First-principles data

* loss of one O atom from adsorbed RuO2 to the Ru(0001) surface, leaving RuO* and O*, at a carbon precoverage of 3.9 atoms per nm², lateral cell area: 1.02 nm²: harmonic transition-state theory on RPBE//rev-vdW-DF2 (remark: the search may have missed a lower arrangement of the layer; any barrier to entering the layer is left out) log10(s_r) at 300 °C, with s_r the reactive sticking coefficient without blocking by the layer 0.0
* amorphous indium-gallium oxide (1:1 In:Ga), O atom (bonded to 1 In and 2 Ga at 1.82 to 2.09 Å), non-defective cell, melt-quench realization 4: HSE06 on r2SCAN geometries (remark: such values missed their lab check; a learned potential made the glass) ¹⁷O quadrupolar coupling constant C_Q 5.52 MHz
* hydroxylated m-HfO2(-111) slab with 2.3 singly coordinated and 2.3 bridge-bonded OH groups per nm² of surface, surface Hf atom (bonded to 6 O, and to Cl of the adsorbate; 1.6 Å below the adsorbate-free surface's top heavy atom; one of 2 alike) beside the adsorbed product of the step O-H* + TiCl4 → O-TiCl3* + HCl, adsorption density 0.76 nm⁻²: PBEsol ΔSCF on r2SCAN+rVV10 geometries (remark: its lab check passed, but had no case like this; the product may have lower forms; less sure for a transition metal in a compound) ΔE_B(Hf 4f7/2) relative to the substrate line 0.21 eV
* reaction MoCp(CO)2(NO)* → Mo(cyclo[CCHCHCHCH])(CO)2(NO)* + H* on Mo(110): r2SCAN+rVV10//rev-vdW-DF2 (remark: this method puts whole depositions too far uphill; a ligand is bound by another atom than usual) reaction energy with each species adsorbed separately -0.36 eV
* non-crystalline In–Ga–Zn oxide with [In]:[Ga]:[Zn] = 1:1:2, O atom (bonded to 3 In; 3.33 Å from the defect) at an O vacancy (charge +2; the missing O was bonded to 1 In, 1 Ga and 2 Zn; nearest metals Zn at 2.4 Å, In at 2.4 Å, Zn at 2.6 Å, Ga at 2.8 Å and Ga at 3.6 Å): HSE06 on r2SCAN geometries (remark: such values missed their lab check; a learned potential made the glass; includes a lasting rearrangement of the glass) ¹⁷O quadrupolar coupling constant C_Q 3.47 MHz
* diamond cubic silicon (space group Fd-3m), pair made of carbon in an interstitial position and fluorine in an interstitial position (C_i–F_i), charge -1, atom: F with 1 Si at 1.67 Å, part of the defect: r2SCAN ΔSCF (remark: such values missed their lab check, which had only other elements; one k-point can split like atoms by about 0.3 eV) ΔE_B(F 1s) relative to F_i (q = +1) -2.85 eV, initial-state term of ΔE_B(F 1s) (reference: interstitial F, defect charge +1) -2.66 eV, final-state contribution to the F 1s core-level shift relative to interstitial F in charge state +1 -0.19 eV
* dissociative (e,2e) reaction of gas-phase MnF3 leading to neutral MnF2 and the F⁺ ion: r2SCAN-D4//ωB97X-D3(BJ) (remark: not checked against measurements) reaction threshold energy from thermochemistry at 0 K 21.13 eV
* gas-phase dissociative ionization e⁻ + MgEt(OH) → MgEt + OH⁺ + 2 e⁻: CCSD(T)//ωB97X-D3(BJ) (remark: not checked against measurements) reaction threshold energy from thermochemistry at 0 K 17.74 eV
* Zn_Mo in free-standing monolayer 2H-MoTe2: rev-vdW-DF2 (remark: a lower bound, as the guest's own compounds aren't counted; not checked against measurements) formation enthalpy of the neutral defect, ΔH_f(q = 0), Mo-rich, Zn chemical potential set by hcp Zn 3.28 eV, formation enthalpy of the neutral defect, ΔH_f(q = 0), Te-rich, Zn chemical potential set by hcp Zn 2.75 eV
* gaseous TaCl4I, name: tetrachloroiodotantalum: ωB97M-V//ωB97X-D3(BJ) (remark: not checked against measurements; probably a little low, as the bonds to iodine come out too short) vertical electron affinity (VEA) 2.58 eV, anion vertical electron detachment energy (VEDE) 3.17 eV
* H/Ir(111) with 15.7 H atoms nm⁻² adsorbed on the originally clean surface, A = 0.76 nm² per surface cell: r2SCAN+rVV10 (remark: from a provisional projection) back-bond strength as mean ICOHP before modification, Ir–Ir bonds that stay intact at surface Ir bonding to 2 added H -1.53 eV, ⟨ICOHP⟩ of intact Ir–Ir backbonds, after modification, surface Ir with 2 added H -1.37 eV
* interstitial H near the interface of a-SiO2 on a-InGaZnO4 (interface model 2), 1.5 Å deep in the amorphous SiO2 measured from interface #1, number of O bonds 1 for charge +1 e and 1 for charge -1 e: TASK (remark: one site in one model; one charge is only metastable; includes a wider rearrangement of the stack; the H stays a proton, with its electrons on the stack's own atoms; its depth differs with its charge; the same calculation in HSE06 missed its lab check) (+1/-1) charge transition level above the a-InGaZnO4 VBM 2.58 eV
* interstitial hydrogen in amorphous indium gallium zinc oxide (In:Ga:Zn = 5:1:3), site-averaged: HISS (remark: a learned potential made the glass; not checked against measurements; some of its traps are shallow in r2SCAN, and may ionise in a larger cell) energy of a hydroxyl with two nearby trapped electrons relative to the hydride in charge state -1 -0.33 eV
* wurtzite AlN with 4.17% Zn and 4.17% Ti on the cation sublattice, 0 GPa, Al44Zn2Ti2N48 quasirandom supercell, single configuration: hybrid DFT (HSE06) v_L along c at constant D 10.59 km/s
* O diffusion along the Σ3(111)[1-10] symmetric tilt GB in fcc Al: DFT (r2SCAN) (remark: this method missed its lab check) E_m(O_i) along [1-10] 0.97 eV, E_m(O_i) along [11-2] 0.97 eV
* TiN(111), with a full layer of O in the places of the next N, band of the symmetric Ti-O stretch of O bonded to three Ti (mixed with the motion of the slab's own bonds; the 2nd highest in wavenumber of 3 such; 11 modes per cell), A_cell = 0.9 nm²: r2SCAN+rVV10 (remark: not checked against measurements; an idealized termination) absolute IR intensity A per cell (E-field perpendicular to the surface) 0.0 km/mol
* amorphous gallium-zinc oxide (1:2 Ga:Zn), O atom (bonded to 1 Ga and 2 Zn at 1.84 to 1.94 Å), non-defective cell, melt-quench realization 2: DFT (r2SCAN) (remark: such values missed their lab check; a learned potential made the glass) ¹⁷O quadrupolar coupling constant C_Q 5.92 MHz, asymmetry parameter of the nuclear quadrupole interaction 0.65
* dehydrated a-SiO2 (1.4 free OH nm⁻², strained and exposed Si), reaction B2H6 → B2H5* + H* (in which further bonds part too, opening one of the surface's Si-O bonds), cell footprint 1.45 nm², gas pressure set to 10 Pa: transition-state theory on rev-vdW-DF2//r2SCAN+rVV10 (remark: this method missed its lab check on sticking probabilities; one patch of a glass that a learned potential made; the slab has a lower form) Arrhenius activation energy of the reaction from the adsorbed state at 250 °C 0.56 eV, log10 of the surface reaction rate constant relative to the adsorbed state, k in s⁻¹, T = 250 °C 5.8, log10 of the one-way (forward) rate per site in s⁻¹ at 250 °C, with no reverse reaction -1.2
* Li2PtGa (space group F-43m), structure optimized with r2SCAN: r2SCAN+SOC Sharvin conductance per unit area through the (001) plane 0.862 ×10¹⁵ S/m², Sharvin conductance per unit area through the (110) plane 0.825 ×10¹⁵ S/m², Sharvin conductance per unit area through the (111) plane 0.824 ×10¹⁵ S/m²
* clean GaN(10-10) surface, surface N atom (bonded to H and 3 Ga; level with the adsorbate-free surface's top heavy atom) beside reacted MeOH (split into CH3O (on Ga) and H (on N)), adsorption density 1.01 nm⁻²: PBEsol ΔSCF on r2SCAN+rVV10 geometries (remark: its lab check passed, but had no case like this; other products may be lower) N 1s binding energy (referenced to the vacuum level of the adsorbate-free surface, calibrated to one measured line) 402.76 eV, ΔE_B(N 1s) relative to the substrate line 0.68 eV
* gas-phase ion-pair formation e⁻ + SiMe2(NEt2) → SiMe2⁻ + NEt2⁺ (rearranged) + e⁻: r2SCAN-D4//ωB97X-D3(BJ) (remark: not checked against measurements) reaction threshold energy from thermochemistry at 0 K 7.53 eV
* hydroxylated monoclinic ZrO2(-111), with 4.5 bridging OH per nm², reaction butanal → C4H8O* (in which its C bonds to the surface's O), 1.33 nm² cell: optB88-vdW//r2SCAN+rVV10 (remark: not checked against measurements) ΔE, separated reactants → adsorbed products -1.34 eV
* BSG (Si30B8O72, B:Si = 4:15), reaction Si-O + H2O → Si-OH + H-O of one molecule with one Si-O bond, transition state for attack on a representative 1.63 Å Si–O bond, attacked Si coordinated by 4 O, leaving O by 2 Si at 124° to that bond: r2SCAN+rVV10 (remark: the glass is a bond-switching model; a higher saddle may lie on the way) magnitude of the imaginary frequency with all other glass atoms fixed 350 1/cm, internuclear distance r between the attacked silicon and the leaving oxygen 1.84 Å, distance between the attacked Si and the O of the molecule 1.80 Å, separation between the incoming molecule's O and the transferred H 1.44 Å, distance d(O–H) between the leaving and transferred atoms 1.07 Å
* zinc-blende aluminum phosphide, substitutional boron on the phosphorus site (BP), -2 charge state, 1 × 10²⁰ defects per cm³, excluding phonon scattering by free carriers: r2SCAN + T-matrix and Boltzmann transport (remark: this method missed its lab check on dopants that give free carriers; the defect's scattering is probably a little low) mean phonon-defect scattering rate τ⁻¹ at 1 THz from the force-constant perturbation V_K alone 0.011 ns⁻¹, mean phonon-defect scattering rate τ⁻¹ at 1.5 THz from the force-constant perturbation V_K alone 0.075 ns⁻¹, mean phonon-defect scattering rate τ⁻¹ at 2 THz from the force-constant perturbation V_K alone 0.27 ns⁻¹, mean phonon-defect scattering rate τ⁻¹ at 3 THz from the force-constant perturbation V_K alone 2.0 ns⁻¹, mean phonon-defect scattering rate τ⁻¹ at 4 THz from the force-constant perturbation V_K alone 12 ns⁻¹, mean phonon-defect scattering rate τ⁻¹ at 6 THz from the force-constant perturbation V_K alone 13 ns⁻¹
* reaction BCl(NH2)(g) + e⁻ → BCl(g) + NH2⁻(g): r2SCAN-D4//ωB97X-D3(BJ) (remark: not checked against measurements) reaction threshold energy from thermochemistry at 0 K 3.79 eV
* InGaZnO4 (amorphous), reaction In-O + H2O → In-OH + H-O of one molecule with one In-O bond, one typical site: 2.19 Å bond, attacked In with 6 O neighbors, leaving O with 4 In neighbors, angles to the bond 108°, 112° and 139°: rev-vdW-DF2 on r2SCAN+rVV10 geometries (remark: barely checked against measurements; a learned potential made the glass; probably about 0.2 eV too low, to judge by coupled cluster on molecules; the search is unsure in glasses with a metal; the attacked bond doesn't fully break) E(TS) − E(free molecule) − E(empty glass) 1.51 eV
* GaN (P63mc) with Se on 2.08% of the N sites (9.2×10²⁰ cm⁻³), periodic array of neutral dopants, at the undoped r2SCAN lattice, no spin-orbit coupling: HSE06 on r2SCAN geometries (remark: not checked against measurements) E_F − E_C 1.165 eV
* non-crystalline In–Ga–Zn oxide with [In]:[Ga]:[Zn] = 1:3:2, Ga atom (bonded to 4 O; 3.74 Å from the defect) (the higher in coupling of 2 such) at an O vacancy (charge 0; the missing O was bonded to 3 Ga; nearest metals Ga at 1.4 Å, Ga at 1.7 Å, Ga at 2.1 Å, Ga at 3.5 Å and Ga at 3.5 Å): DFT (r2SCAN) (remark: such values missed their lab check; a learned potential made the glass) ⁷¹Ga QCC (C_Q) 15.2 MHz, asymmetry parameter of the nuclear quadrupole interaction 0.36
* non-crystalline In–Ga–Zn oxide with [In]:[Ga]:[Zn] = 5:1:6, O atom (bonded to 1 In and 3 Zn; 2.92 Å from the defect) at an O vacancy holding one H (charge +1; as H on metal; the missing O was bonded to 2 In and 2 Zn; nearest metals Zn at 2.0 Å, In at 2.3 Å, Zn at 2.4 Å, In at 2.5 Å and Zn at 2.9 Å): HSE06 on r2SCAN geometries (remark: such values missed their lab check; a learned potential made the glass) ¹⁷O quadrupolar coupling constant C_Q 1.61 MHz
* hydrogenated a-SiCN containing 39 atom % H (Si36N22C28H54 supercell), reaction Si-N + HCl → Si-Cl + H-N of one molecule with one Si-N bond, one site chosen for a low TS, d(Si–N) = 1.77 Å, neighbors: 2 N + 2 C (attacked Si), 1 H + 2 Si (leaving N), angles to the bond at N = 116°, 118°: PBE0-D3(BJ) on r2SCAN+rVV10 geometries (remark: the same calculation in r2SCAN+rVV10 missed its lab check on reaction energies; the glass is a bond-switching model; the molecule falls apart with no barrier; the attacked bond doesn't fully break) reaction energy ΔE referenced to the isolated molecule and the bare glass, negative if favorable -0.97 eV
* AbC AcB-stacked antiparallel bilayer SnS2, out-of-plane pressure of 1 GPa, stacking labeled bottom to top, anions in uppercase: HSE06 on r2SCAN+rVV10 geometries (remark: not checked against measurements) calculated bandgap energy 2.33 eV
* a free-standing (001) film of 6 cation layers cut from polar orthorhombic (Pca21) HfO2, polar axis c, 1×2 cell, with 2 × (OH⁻ added on the positive face and H⁺ added on the negative face), doped with 2 Sc for Hf and 1 O vacancy per 52 Å² cell, dopants in the outermost cation layer at the polarization's positive face: LDA on r2SCAN+rVV10 geometries (remark: not checked against measurements; sensitive to the arrangement of H) change in vacuum-level offset upon doping (positive-polarization face minus negative-polarization face) -0.12 eV